Calculated properties

Q: What does r²SCAN give for Co$_2$AuCuSn$_4$(10$\bar{1}$0) surface (P$\bar{3}$m1, no. 164) (slab thickness = 7.0 Å)?
A: The average nearest-neighbor distance ⟨d$_{NN}$⟩ is 2.516 Å, the film thickness (nucleus to nucleus) is 5.624 Å and the smallest interatomic separation is 2.473 Å.

Q: What does GGA-PBEsol give for SrAuP (I4$_1$md, no. 109)?
A: The ΔH$_f$ is -0.9 eV/atom.

Q: What does WC give for a neutral Rb interstitial in RbNaTeBr$_6$ (P312, no. 149) (cell size N$_{atoms}$ = 27)?
A: The total spin moment m$_s$ of the cell is 1 Bohr magnetons and the highest spin moment of any atom is 0.102 Bohr magnetons.

Q: What does GGA-PBEsol give for Ti$_3$Sn$_5$O$_{16}$ (C2, no. 5)?
A: The excess enthalpy over a mechanical mixture of Pbcn TiO$_2$ and Pbcn SnO$_2$ is 16.00 meV/atom.

Task: estimate the r²SCAN+D3(BJ)-ATM result for the (10-10) surface of YZn2Ga (P63/mmc) (3.7 Å film).
Answer: specific surface energy 1.6 J m-2

Q: What does HSE give for a neutral Cl-site vacancy (site 1 of 2) in RbYIn$_2$Cl$_6$ (R3, no. 146) (cell size N$_{atoms}$ = 30)?
A: The computed maximum gap around the Fermi energy is 2.343 eV, the computed gap between the highest occupied and lowest unoccupied levels is 0.996 eV, the total spin moment m$_s$ of the cell is 1 Bohr magnetons and the highest spin moment of any atom is 0.162 Bohr magnetons.

Q: What does PBEsol+DMFT give for Hf$_2$NbVN$_4$ (Cm, no. 8)?
A: The long-time d-shell moment in the paramagnet (maximum over sites) is 0.445 Bohr magnetons and the largest instantaneous d-shell moment m$_{inst}$ is 1.771 Bohr magnetons.

Q: What does GGA-PBEsol give for a Cu dopant on an Au site in CaPdAu (C2/m, no. 12) (1-in-12 replacement)?
A: The DOS within ~0.4 eV of E$_F$ is 0.357 states/eV per atom.

Task: estimate the rev-vdW-DF2 result for a Se dopant on a N site (3-fold site) in P$_4$N$_6$O (Pnnm, no. 58) (1-in-24 replacement).
Answer: total spin moment m$_s$ of the cell 1 Bohr magnetons and highest spin moment of any atom 0.204 Bohr magnetons

Q: What does GGA-PBEsol give for a neutral Sb-site vacancy (site 5 of 8) in In$_2$GaAlSb$_4$ (Pm, no. 6) (cell size N$_{atoms}$ = 32)?
A: The computed gap between the highest occupied and lowest unoccupied levels is 0.000 eV.

Task: estimate the MACE-MPA-0 (machine-learned potential) result for La$_2$FeCo$_3$As$_2$N$_2$ (Cm, no. 8).
Answer: bulk elastic modulus 115 GPa

Task: estimate the r²SCAN+D3(BJ)-ATM result for a sheet of InGa2TeSe2 (Cm) (1 layer).
Answer: ΔH$_f$ -0.5 eV/atom

Q: What does HSE give for a neutral interstitial H atom in ScTi$_2$Al$_4$ (I4/mmm, no. 139) (28 atoms per supercell, pure elements as reference) (remark: doubtful: it includes the strain energy of another functional's geometry)?
A: The formation enthalpy is -0.5 eV.

Task: estimate the r²SCAN+SOC result for a neutral Zn-on-Ti antisite defect in Ti$_3$Ir$_2$Zn$_3$ (P$\bar{6}$2m, no. 189) (cell size N$_{atoms}$ = 24).
Answer: DOS within ~0.4 eV of E$_F$ 0.560 states/eV per atom

Task: estimate the SOGGA result for a Zn dopant on a Pd site in cubic NpPd$_3$ (1-in-24 replacement).
Answer: DOS within ~0.4 eV of E$_F$ 1.778 states/eV per atom, total spin moment m$_s$ of the cell 0.000 Bohr magnetons and highest spin moment of any atom 3.456 Bohr magnetons

Task: estimate the GGA-PBEsol result for Sc substituting for Nb in TaNb2C2 (R-3m) (1 in 14).
Answer: substitutional energy -0.2 eV